Crystal  Space group  Case  Theory  Remark  Result  experimental value
MgRh₂Sn₂ (0001) surface  P3̄m1  -  DFT (r2SCAN)  on (0001), nearest to Rh  r2SCAN H₂(g) dissociative chemisorption barrier 0.55 eV; transition-state energy E_TS for dissociative adsorption of H₂ (r²SCAN) 0.55 eV  -
double perovskite Ca₂ScOsO₆  -  -  DFT (r2SCAN)  -  K_0 172 GPa  -
Cs₃Pt₄Sn₂  Fmm2  -  r2SCAN+rVV10  the magnetic order is undecided  largest atomic magnetic moment 0.06 Bohr magnetons; volume magnetization μ_0M 0.02 T; absolute spin polarisation at the Fermi level 19 %  -
LaErO₃  P3m1  -  DFT (r2SCAN)  -  theoretical density 7.99 g/cc  -
Ni13Pd5In6N4  P4/mmm  (100) surface, no spin  DFT (r2SCAN)  -  surface formation energy 1.3 J/m²  -
KAg₃Au₂  P6/mmm  -  DFT (r2SCAN)  -  shear modulus G 27 GPa; Young modulus 72 GPa  -
orthorhombic CaVO₃  -  -  r2SCAN+U  -  shear modulus G 96 GPa; Young modulus 246 GPa  -
SrCu2ThS4  P2/m  (100) surface  DFT (r2SCAN)  -  surface formation energy 0.3 J/m²  -
ScAg₃ (001) surface  I4/mmm  -  DFT (r2SCAN)  -  surface formation energy 1.3 J/m²  -
Tl₃AsO₃  R3m  -  hybrid DFT (HSE06)  -  calculated E_g (direct) 2.61 eV  -
In₂(TeO₃)₃  P6₃/m  -  hybrid DFT (HSE06)  -  V/N 17 Å³ per atom  -
Be₂GaPN₄  Pnma  -  DFT (r2SCAN)  -  effective hole mass m_h* along the direction of largest mass 2.32 m0; energy separation to the next band at the valence band maximum 0.06 eV; minimum VB1–VB2 splitting over states near the VBM 0.00 eV; depth of the highest opposite-spin valence state below the valence band maximum 0.00 eV  -
V₃AsN  Cmcm  -  DFT (r2SCAN)  -  V/N 12 Å³ per atom  -
Na3SeS2  P321  -  hybrid DFT (HSE06)  -  calculated E_g (direct) 2.40 eV; calculated band gap including spin-orbit coupling 1.32 eV  -
Mn₃O₂(TeO₃)₂  C2/m  -  r2SCAN+U+rVV10  -  theoretical density 4.90 g/cc; E_hull (compound itself excluded from the hull) 55 meV per atom  -
Ta₂InC  P6₃/mmc  -  DFT (r2SCAN)  -  K_0 181 GPa  -
BeSe  R3m  Li on Be's site  the study of a defect (r2SCAN, against HSE06's band edges, with one trapped carrier's self-interaction removed)  -  ΔH_f of the defect at E_F = E_VBM + E_g/2 in its most favorable growth limit -0.29 eV  -
tetragonal Mn₃Ge  -  -  DFT (r2SCAN)  -  theoretical density 7.68 g/cc; E_hull (compound itself excluded from the hull) -3 meV per atom; crystal binding energy relative to isolated atoms 3.55 eV/atom; density of states at the Fermi level 0.48 per eV per atom  -
Sr₃La₅Al₈O₂₄  Pm3̄m  neutral missing O atom  DFT (r2SCAN)  -  vacancy-induced Δμ_tot -3.24 Bohr magnetons  -
Y3NbO7  P1  -  DFT (r2SCAN)  -  shear modulus G 73 GPa; Young modulus 190 GPa  Y3NbO7 (Fm-3m): Young's modulus 236 GPa
Ta₆AlBi  P4mm  -  DFT-PBEsol  -  enthalpy of formation 0.0 eV/atom  -
Al₂Si₂Te₇  C2  -  DD-RSH-CAM with spin-orbit coupling  -  calculated bandgap 1.7 eV  -
Cu₂BeSiS₄  I4̄2m  -  DFT (r2SCAN)  -  K_0 94 GPa  -
Al12O17  P63/mmc  -  hybrid DFT (HSE06)  -  calculated E_g (direct) 4.53 eV  -